Computed values

Zr3TiTa4Ge4 (Amm2) by DFT-r2SCAN → volume 18.3 Å³ per atom
Sr₃SSe₂(11-20) slab (P-3m1, No. 164), 8.7 Å slab by DFT (LDA) (remark: doubtful: it includes the strain energy of another functional's geometry) → specific surface energy 0.94 J/m²
bixbyite In2O3 (Ia-3), Fe substituting for In (site 1 of 2), 1 in 16 by DFT-PBEsol → total spin magnetic moment of the cell 5 μB, maximum spin magnetic moment on a single atom 3.952 μB
Zr2B (R3m), (11-20) surface, 6.3 Å film by DFT-r2SCAN (remark: doubtful: the cells may differ in a second way, such as a distortion that only some of them made, so their differences needn't come from the stated change) → electron work function 3.18 eV
tetragonal AgInS₂ by BEEF-vdW → E_f -0.48 eV per atom
orthorhombic PtSi (Pnma), (110) surface, 4.5 Å film by GAM → electron work function 4.88 eV [measured: PtSi (Pnma): work function 5.4 eV (approximate mid-value of reported values)]
ZrTiAs₂(11-20) slab (R3m, No. 160), 5.5 Å slab by DFT-r2SCAN → specific surface energy 1.42 J/m²
BaAu₅(10-10) slab (P6/mmm, No. 191), 16.0 Å slab by DFT-HSE06 → calculated electronic band gap 0.00 eV [measured: bulk BaAu5 (P6/mmm): band gap 0 eV (a metal, no gap)]
A15 V3Au (Pm-3n), Hf substituting for V, 1 in 24 by DFT-PBEsol → lattice parameter a 4.837 angstrom, average bond length at the dopant site (14 nearest neighbors) 2.869 angstrom, atomic volume change ΔΩ/Ω_0 1.824 %
MnFe₃ (P6₃/mmc, No. 194) by DFT-PBEsol (remark: doubtful) → v_t (polycrystal) 4.484 km/s, Debye temperature derived from elastic moduli 683.7 K
Mn₅FeGeGa (Amm2, No. 38) by DFT-PBEsol → E_f -0.07 eV per atom
CeSi(010) slab (Pnma, No. 62), 3.8 Å slab by DFT-PBEsol → specific surface energy 1.26 J/m²
V7Zn (R-3m), Mg substituting for Zn, 1 in 4 by DFT-PBEsol → DOS near E_F (about ±0.4 eV) 1.219 states/eV per atom
Mo3RuN4 (P-6m2), Mn substituting for Mo (site 4 of 4), 16.7% Mn by DFT-HSE06 → total spin magnetic moment of the cell 2.32 μB, maximum spin magnetic moment on a single atom 3.895 μB
Sc₂SeS (P6₃/mmc, No. 194), neutral V_Se defect, 32 atoms/cell by DFT (LDA) (remark: doubtful: the average over energy may be far from the value at the Fermi level itself, and can even change the other way) → DOS near E_F (about ±0.4 eV) 0.457 states/eV per atom
SrAu₄Zn₆ (P-6m2, No. 187), Cd_Au defect (9-fold site), 8.33% Cd substitution by DFT-r2SCAN → average bond length at the dopant site (9 nearest neighbors) 2.733 angstrom, atomic volume change ΔΩ/Ω_0 0.986 %
Zr₄CuP (P4/mcc, No. 124) by optB88-vdW → DOS near E_F (about ±0.4 eV) 0.938 states/eV per atom
TlCdAsBr6 (P312), (11-20) surface, 13.9 Å film by HISS+SOC → calculated min. direct gap 3.922 eV
Ti₃B₂ (P4/mbm, No. 127), neutral Cᵢ defect, 30 atoms/cell by DFT-HSE06 → DOS near E_F (about ±0.4 eV) 0.628 states/eV per atom
Sn₄Se₃S₅, isolated sheet by DFT (LDA) (remark: doubtful) → E_vac − E_CBM 5.45 eV
PbCo₂F₆ (P-31m, No. 162), neutral V_F defect, 27 atoms/cell by BLYP → total spin magnetic moment of the cell 17 μB, maximum spin magnetic moment on a single atom 2.678 μB
Ti₃W₃Al₂(10-10) slab (R32, No. 155), 4.1 Å slab by SevenNet-l3i5 (machine-learned potential) → specific surface energy 2.32 J/m²
Zn3Se2Te (Cc) by Stillinger-Weber (force field) → lowest optical-branch frequency at the BZ center (negative for an imaginary mode) 78.08 1/cm
WMo₅Al₂ (P-4m2, No. 115), Ti_W defect, site fraction 1/4 by HSEsol → DOS near E_F (about ±0.4 eV) 0.314 states/eV per atom